{"formula": "single Co adatom on Cu(100) with 0.25 ML Au substituted into the top layer", "xc": "r²SCAN+rVV10", "remark": "the added element's arrangement is assumed", "shortest distance to an Cu atom at the most stable adsorption site [Å]": 2.37, "zad − z_top(clean) at the lowest-energy site [Å]": 1.49, "Bader charge at the lowest-energy site [e]": 0.26, "absolute Hirshfeld spin moment of the adatom at its most stable site [μB]": 2.14}